* InV4GeC2 (P-6m2, #187): DFT (r2SCAN) size of the Ge NMR quadrupolar coupling C_Q 82.8 MHz, highest ν_NQR(Ge) 13.8 MHz, principal component of the electric field gradient at the carbon site 0.07 ×10²¹ V/m², EFG asymmetry parameter η at the C site 0.00
* CaHCl2 (C2/m): r2SCAN+rVV10 size of the H NMR quadrupolar coupling C_Q 0.212 MHz, highest ν_NQR(H) 0.163 MHz
* CrB2O6 (Ibam): DFT (r2SCAN) size of the B NMR quadrupolar coupling C_Q 1.39 MHz, highest ν_NQR(B) 0.724 MHz
* CoMgLa2Te (P4/mmm, #123): r2SCAN+rVV10 size of the Mg NMR quadrupolar coupling C_Q 28.5 MHz, highest ν_NQR(Mg) 8.54 MHz, principal component of the electric field gradient at the cobalt site -15.4 ×10²¹ V/m², EFG asymmetry parameter η at the Co site 0.00, size of the Co NMR quadrupolar coupling C_Q 156 MHz, highest ν_NQR(Co) 33.5 MHz
* (NO2)AsF6 (nitronium hexafluoroarsenate) (C2/m, #12): r2SCAN+rVV10 size of the N NMR quadrupolar coupling C_Q 0.116 MHz, highest ν_NQR(N) 0.112 MHz, principal component of the electric field gradient at the oxygen site 12.8 ×10²¹ V/m², EFG asymmetry parameter η at the O site 0.04, size of the O NMR quadrupolar coupling C_Q 7.91 MHz, highest ν_NQR(O) 2.37 MHz
* LuRu2Si2 (I4/mmm): DFT (r2SCAN) size of the Ru NMR quadrupolar coupling C_Q 70.0 MHz, highest ν_NQR(Ru) 21.0 MHz, principal component of the electric field gradient at the silicon site 1.73 ×10²¹ V/m², EFG asymmetry parameter η at the Si site 0.00
* RuGaAcO6 (P-31c, #163): DFT (r2SCAN) size of the O NMR quadrupolar coupling C_Q 4.06 MHz, highest ν_NQR(O) 1.20 MHz
* ZnNiSc4 (F-43m, #216): DFT (r2SCAN) size of the Zn NMR quadrupolar coupling C_Q 1.56 MHz, highest ν_NQR(Zn) 0.468 MHz
* BaCaLaBiO6 (P42/nnm): DFT (r2SCAN) size of the Ca NMR quadrupolar coupling C_Q 0.947 MHz, highest ν_NQR(Ca) 0.198 MHz, principal component of the electric field gradient at the bismuth site -8.11 ×10²¹ V/m², EFG asymmetry parameter η at the Bi site 0.06, size of the Bi NMR quadrupolar coupling C_Q 82.8 MHz, highest ν_NQR(Bi) 13.8 MHz
* NbHfLaO6 (P-31c, #163): DFT (r2SCAN) size of the Hf NMR quadrupolar coupling C_Q 823 MHz, highest ν_NQR(Hf) 176 MHz, principal component of the electric field gradient at the niobium site 2.13 ×10²¹ V/m², EFG asymmetry parameter η at the Nb site 0.00, size of the Nb NMR quadrupolar coupling C_Q 16.5 MHz, highest ν_NQR(Nb) 2.75 MHz
* Zn2Pd2Ba (I4/mmm, #139): DFT (r2SCAN) size of the Pd NMR quadrupolar coupling C_Q 122 MHz, highest ν_NQR(Pd) 36.6 MHz, principal component of the electric field gradient at the zinc site -2.77 ×10²¹ V/m², EFG asymmetry parameter η at the Zn site 0.00, size of the Zn NMR quadrupolar coupling C_Q 8.18 MHz, highest ν_NQR(Zn) 2.45 MHz
* AmCuOTe (P4/nmm, #129): DFT (r2SCAN) size of the O NMR quadrupolar coupling C_Q 0.585 MHz, highest ν_NQR(O) 0.175 MHz, principal component of the electric field gradient at the tellurium site 0.45 ×10²¹ V/m², EFG asymmetry parameter η at the Te site 0.00
* Al4GaPd2 (R-3m, #166): DFT (r2SCAN) size of the Ga NMR quadrupolar coupling C_Q 46.5 MHz, highest ν_NQR(Ga) 23.3 MHz
* CsBa2Ni2H11 (I4/mmm): DFT (r2SCAN) size of the Ba NMR quadrupolar coupling C_Q 5.25 MHz, highest ν_NQR(Ba) 2.62 MHz, principal component of the electric field gradient at the nickel site -4.62 ×10²¹ V/m², EFG asymmetry parameter η at the Ni site 0.00, size of the Ni NMR quadrupolar coupling C_Q 18.1 MHz, highest ν_NQR(Ni) 9.05 MHz
* Ni3GeS (Pmc21, #26): DFT (r2SCAN) size of the S NMR quadrupolar coupling C_Q 2.03 MHz, highest ν_NQR(S) 1.12 MHz
* GaAu2Ca (R-3m, #166): DFT (r2SCAN) size of the Ga NMR quadrupolar coupling C_Q 36.1 MHz, highest ν_NQR(Ga) 18.1 MHz
* Sm2Pd2In (P4/mbm): DFT (r2SCAN) size of the In NMR quadrupolar coupling C_Q 145 MHz, highest ν_NQR(In) 24.2 MHz
* InRh3Mn2 (Cmmm, #65): DFT (r2SCAN) size of the In NMR quadrupolar coupling C_Q 57.9 MHz, highest ν_NQR(In) 9.32 MHz
* AgK2CsO2 (I4/mmm, #139): r2SCAN+rVV10 size of the K NMR quadrupolar coupling C_Q 10.3 MHz, highest ν_NQR(K) 5.15 MHz, principal component of the electric field gradient at the silver site -27.1 ×10²¹ V/m², EFG asymmetry parameter η at the Ag site 0.00, principal component of the electric field gradient at the oxygen site 8.91 ×10²¹ V/m², EFG asymmetry parameter η at the O site 0.00
* Ba4SbS2 (Cmcm): r2SCAN+rVV10 size of the S NMR quadrupolar coupling C_Q 1.39 MHz, highest ν_NQR(S) 0.736 MHz
* BiNa2Rb4Sb (P-6m2, #187): r2SCAN+rVV10 size of the Sb NMR quadrupolar coupling C_Q 17.5 MHz, highest ν_NQR(Sb) 5.25 MHz
* Zn4LaGe3 (P4/mmm, #123): DFT (r2SCAN) size of the Zn NMR quadrupolar coupling C_Q 7.65 MHz, highest ν_NQR(Zn) 2.29 MHz
* ordered In0.75Al0.25Sb (I-42m, #121): r2SCAN+rVV10 size of the Sb NMR quadrupolar coupling C_Q 55.2 MHz, highest ν_NQR(Sb) 16.2 MHz
* PdNb2Hf2 (I4/mmm, #139): DFT (r2SCAN) size of the Nb NMR quadrupolar coupling C_Q 49.1 MHz, highest ν_NQR(Nb) 8.18 MHz, principal component of the electric field gradient at the palladium site -8.80 ×10²¹ V/m², EFG asymmetry parameter η at the Pd site 0.00, size of the Pd NMR quadrupolar coupling C_Q 140 MHz, highest ν_NQR(Pd) 42.1 MHz